Calculated properties

the reaction CH2CCH* → CH2CC* + H* on Al/Ir-terminated IrAl(110) / harmonic transition-state theory on RPBE//rev-vdW-DF2 (remark: a much lower path may exist) / log10(k_f/s⁻¹) at 200 °C: 0.1 / log10(k_f/s⁻¹) at 300 °C: 2.6 / log10(k_f/s⁻¹) at 400 °C: 4.3 / log10 of the reverse rate constant in s⁻¹ at 300 °C, per site at unit coverages: 6.1
c-[C(CH(CH3)2)CH(O)CHC(CH2)CHCH]* + O* → c-[C(C(CH3)2)CH(O)CHC(CH2)CHCH]* + OH* on Ru(0001) / harmonic transition-state theory on r²SCAN+rVV10//rev-vdW-DF2 (remark: the same calculation in rev-vdW-DF2 missed its lab check on barriers) / base-10 logarithm of the per-site forward rate constant in s⁻¹ at 200 °C and unit coverages: -5.1 / base-10 logarithm of the per-site forward rate constant in s⁻¹ at 300 °C and unit coverages: -1.9 / base-10 logarithm of the per-site forward rate constant in s⁻¹ at 400 °C and unit coverages: 0.4 / log10 of the reverse rate constant in s⁻¹ at 300 °C, per site at unit coverages: 4.0
dissociation of adsorbed CH2CHCH2O into adsorbed CH2CHCH2 and O on Rh(111) / harmonic transition-state theory on optB88-vdW//rev-vdW-DF2 (remark: the same calculation in rev-vdW-DF2 missed its lab check on barriers) / log10(k_f/s⁻¹) at 200 °C: 6.7 / log10(k_f/s⁻¹) at 300 °C: 7.9 / log10(k_f/s⁻¹) at 400 °C: 8.8 / log10 of the reverse rate constant in s⁻¹ at 300 °C, per site at unit coverages: 0.8
C2H2* → 2 CH* on the Ru/Si-terminated (110) surface of CsCl-type RuSi / harmonic transition-state theory on rev-vdW-DF2 (remark: this method missed its lab check on barriers) / log10(k_f/s⁻¹) at 200 °C: 1.2 / log10(k_f/s⁻¹) at 300 °C: 3.3 / log10(k_f/s⁻¹) at 400 °C: 4.8 / log10 of the reverse rate constant in s⁻¹ at 300 °C, per site at unit coverages: 6.5 / log10 of the reactive sticking probability at 300 °C: 0.0
the reaction Ir(acac)3* + O* → Ir(CH3C(O)CC(CH3)O)(acac)2* + OH* on Ir(111) precovered with 5.0 O per nm², 1.61 nm² cell, acac: acetylacetonate / harmonic transition-state theory on rev-vdW-DF2 (remark: this method missed its lab check on clean surfaces' barriers; the barrier may be too high, as the path starts above the reactants' lowest state; may be too fast, as any rise to the separated fragments isn't counted) / base-10 logarithm of the per-site forward rate constant in s⁻¹ at 200 °C and unit coverages: 5.1 / base-10 logarithm of the per-site forward rate constant in s⁻¹ at 300 °C and unit coverages: 6.6 / base-10 logarithm of the per-site forward rate constant in s⁻¹ at 400 °C and unit coverages: 7.7
the reaction SiH3SiH* → SiH3* + SiH* on Si-terminated PtSi(011) (axes b < a < c) / harmonic transition-state theory on optB88-vdW//rev-vdW-DF2 (remark: the same calculation in rev-vdW-DF2 missed its lab check on barriers) / log10(k_f/s⁻¹) at 200 °C: 7.7 / log10(k_f/s⁻¹) at 300 °C: 8.5 / log10(k_f/s⁻¹) at 400 °C: 9.2 / log10 of the reverse rate constant in s⁻¹ at 300 °C, per site at unit coverages: 4.7
dissociation of adsorbed MoOBr into adsorbed MoO and Br on Mo(111) / harmonic transition-state theory on optB88-vdW//rev-vdW-DF2 (remark: the same calculation in rev-vdW-DF2 missed its lab check on barriers) / log10(k_f/s⁻¹) at 200 °C: 9.0 / log10(k_f/s⁻¹) at 300 °C: 9.7 / log10(k_f/s⁻¹) at 400 °C: 10.2 / log10 of the reverse rate constant in s⁻¹ at 300 °C, per site at unit coverages: 8.6
the reaction CH3CH2CH2C* → CH3CH2CHC* + H* on Si-terminated tetragonal WSi2(112) / harmonic transition-state theory on rev-vdW-DF2 (remark: this method missed its lab check on barriers) / log10(k_f/s⁻¹) at 200 °C: 3.0 / log10(k_f/s⁻¹) at 300 °C: 4.8 / log10(k_f/s⁻¹) at 400 °C: 6.1 / log10 of the reverse rate constant in s⁻¹ at 300 °C, per site at unit coverages: 5.1
decomposition of surface-bound C2H5 to surface-bound CH3 and CH2 on silicon-terminated Mo5Si3(110) / harmonic transition-state theory on RPBE//rev-vdW-DF2 / log10(k_f/s⁻¹) at 200 °C: -13.0 / log10(k_f/s⁻¹) at 300 °C: -8.6 / log10(k_f/s⁻¹) at 400 °C: -5.4 / log10 of the reverse rate constant in s⁻¹ at 300 °C, per site at unit coverages: -7.2
*CH3O → *CH3 + *O on the Al/Rh-terminated RhAl(110) facet / harmonic transition-state theory on optB88-vdW//rev-vdW-DF2 (remark: the same calculation in rev-vdW-DF2 missed its lab check on barriers) / log10(k_f/s⁻¹) at 200 °C: 0.0 / log10(k_f/s⁻¹) at 300 °C: 2.3 / log10(k_f/s⁻¹) at 400 °C: 3.9 / log10 of the reverse rate constant in s⁻¹ at 300 °C, per site at unit coverages: -0.9
the reaction MoI3* → MoI2* + I* on Mo/Si-terminated tetragonal MoSi2(110) / harmonic transition-state theory on rev-vdW-DF2 (remark: this method missed its lab check on barriers; the saddle has no imaginary mode on a rigid slab) / log10(k_f/s⁻¹) at 200 °C: 6.4 / log10(k_f/s⁻¹) at 300 °C: 7.4 / log10(k_f/s⁻¹) at 400 °C: 8.1 / log10 of the reverse rate constant in s⁻¹ at 300 °C, per site at unit coverages: 9.9
*CHNH → *CNH + *H on the Al/Co-terminated CoAl(110) facet / harmonic transition-state theory on r²SCAN+rVV10//rev-vdW-DF2 (remark: the same calculation in rev-vdW-DF2 missed its lab check on barriers; the slab's lower magnetic state isn't used) / log10(k_f/s⁻¹) at 200 °C: 3.4 / log10(k_f/s⁻¹) at 300 °C: 5.1 / log10(k_f/s⁻¹) at 400 °C: 6.4 / log10 of the reverse rate constant in s⁻¹ at 300 °C, per site at unit coverages: 1.8
the reaction Ti(CH2)Cl3* → TiCl3* + CH2* on N/Ti-terminated TiN(100) / harmonic transition-state theory on rev-vdW-DF2 (remark: this method missed its lab check on barriers; an earlier saddle may be higher) / log10(k_f/s⁻¹) at 200 °C: -7.6 / log10(k_f/s⁻¹) at 300 °C: -4.0 / log10(k_f/s⁻¹) at 400 °C: -1.5 / log10 of the reverse rate constant in s⁻¹ at 300 °C, per site at unit coverages: 8.5
cleavage of hydrogen from surface-bound CH2N, with HCN and H both staying adsorbed, on RuAl(100) terminated by aluminum / harmonic transition-state theory on rev-vdW-DF2 (remark: this method missed its lab check on barriers) / log10(k_f/s⁻¹) at 200 °C: -3.7 / log10(k_f/s⁻¹) at 300 °C: -0.8 / log10(k_f/s⁻¹) at 400 °C: 1.2 / log10 of the reverse rate constant in s⁻¹ at 300 °C, per site at unit coverages: 1.8
dissociation of adsorbed CH3CH into adsorbed CH3C and H on Ni(111) / harmonic transition-state theory on RPBE//rev-vdW-DF2 / log10(k_f/s⁻¹) at 200 °C: 11.9 / log10(k_f/s⁻¹) at 300 °C: 12.2 / log10(k_f/s⁻¹) at 400 °C: 12.3 / log10 of the reverse rate constant in s⁻¹ at 300 °C, per site at unit coverages: 6.3
reaction Zr(CH3NCH2)(N(CH3)2)3* → Zr(N(CH3)2)3* + CH3NCH2* on Si-terminated ZrSi2(021) (axes c < a < b) / harmonic transition-state theory on optB88-vdW//rev-vdW-DF2 (remark: the same calculation in rev-vdW-DF2 missed its lab check on barriers) / log10(k_f/s⁻¹) at 200 °C: 0.9 / log10(k_f/s⁻¹) at 300 °C: 3.1 / log10(k_f/s⁻¹) at 400 °C: 4.7 / log10 of the reverse rate constant in s⁻¹ at 300 °C, per site at unit coverages: 3.9
CH3CH2C(O)CCHCHCH* + O* → CH3CH2C(O)CCHCHC* + OH* step on the (0001) surface of Co / harmonic transition-state theory on RPBE//rev-vdW-DF2 / base-10 logarithm of the per-site forward rate constant in s⁻¹ at 200 °C and unit coverages: 1.9 / base-10 logarithm of the per-site forward rate constant in s⁻¹ at 300 °C and unit coverages: 3.8 / base-10 logarithm of the per-site forward rate constant in s⁻¹ at 400 °C and unit coverages: 5.2 / log10 of the reverse rate constant in s⁻¹ at 300 °C, per site at unit coverages: 5.3
dissociation of adsorbed CH4 into adsorbed CH3 and H on Pt(111) / harmonic transition-state theory on rev-vdW-DF2 (remark: this method missed its lab check on barriers) / log10(k_f/s⁻¹) at 200 °C: 5.4 / log10(k_f/s⁻¹) at 300 °C: 6.4 / log10(k_f/s⁻¹) at 400 °C: 7.1 / log10 of the reverse rate constant in s⁻¹ at 300 °C, per site at unit coverages: 6.3 / log10 of the reactive sticking probability at 300 °C: -5.1
reaction HI* + O* → OH* + I* on Ni/Si-terminated NiSi(010) (axes b < a < c) / harmonic transition-state theory on RPBE//rev-vdW-DF2 (remark: a lower minimum lies just before the saddle) / base-10 logarithm of the per-site forward rate constant in s⁻¹ at 200 °C and unit coverages: 11.4 / base-10 logarithm of the per-site forward rate constant in s⁻¹ at 300 °C and unit coverages: 11.5 / base-10 logarithm of the per-site forward rate constant in s⁻¹ at 400 °C and unit coverages: 11.7
reaction Al(C2H5)3* → Al(C2H5)2* + C2H5* on Al/Ni-terminated NiAl(110) precovered with 3.0 (Cp) per nm², 1.64 nm² surface supercell / harmonic transition-state theory on r²SCAN+rVV10//rev-vdW-DF2 (remark: the same calculation in rev-vdW-DF2 missed its lab check on clean surfaces' barriers; may be too fast, as any rise to the separated fragments isn't counted) / log10(k_f/s⁻¹) at 200 °C: -5.1 / log10(k_f/s⁻¹) at 300 °C: -2.4 / log10(k_f/s⁻¹) at 400 °C: -0.5 / log10(s_r) at 300 °C, with s_r the reactive sticking coefficient without blocking by the layer: -11.7
cleavage of hydrogen from surface-bound CH3C(CH)CH, with CH3C(C)CH and H both staying adsorbed, on Mo3Si(110) terminated by silicon / harmonic transition-state theory on r²SCAN+rVV10//rev-vdW-DF2 (remark: the same calculation in rev-vdW-DF2 missed its lab check on barriers) / log10(k_f/s⁻¹) at 200 °C: 5.0 / log10(k_f/s⁻¹) at 300 °C: 6.3 / log10(k_f/s⁻¹) at 400 °C: 7.3 / log10 of the reverse rate constant in s⁻¹ at 300 °C, per site at unit coverages: 9.0
reaction Sc(CH3CH(CH2)CH3)Cp2* → Sc(CH3C(CH2)CH3)Cp2* + H* on Al/Sc-terminated Al3Sc(111) / harmonic transition-state theory on r²SCAN+rVV10//rev-vdW-DF2 (remark: the same calculation in rev-vdW-DF2 missed its lab check on barriers; a pose with a barely broken bond is lower) / log10(k_f/s⁻¹) at 200 °C: 9.0 / log10(k_f/s⁻¹) at 300 °C: 9.9 / log10(k_f/s⁻¹) at 400 °C: 10.5
the reaction Ta(NH)F3* → Ta(HF)NF2* on N-terminated ε-TaN(10-11) / harmonic transition-state theory on r²SCAN+rVV10//rev-vdW-DF2 (remark: the same calculation in rev-vdW-DF2 missed its lab check on barriers; a lower path, on which other bonds change too, may exist; the barrier may be too low, as DFT didn't follow the whole path; a much lower path may exist) / log10(k_f/s⁻¹) at 200 °C: -12.9 / log10(k_f/s⁻¹) at 300 °C: -8.3 / log10(k_f/s⁻¹) at 400 °C: -5.0 / log10 k_r (s⁻¹) for the reverse reaction at 300 °C: 6.2
reaction of adsorbed TaCl2 with adsorbed H to form adsorbed TaCl and adsorbed HCl on the Al-terminated (110) facet of Al3Ta / harmonic transition-state theory on optB88-vdW//rev-vdW-DF2 (remark: the same calculation in rev-vdW-DF2 missed its lab check on barriers; only an estimate, as no saddle converged) / base-10 logarithm of the per-site forward rate constant in s⁻¹ at 200 °C and unit coverages: -7.7 / base-10 logarithm of the per-site forward rate constant in s⁻¹ at 300 °C and unit coverages: -3.9 / base-10 logarithm of the per-site forward rate constant in s⁻¹ at 400 °C and unit coverages: -1.2 / log10 of the reverse rate constant in s⁻¹ at 300 °C, per site at unit coverages: 10.4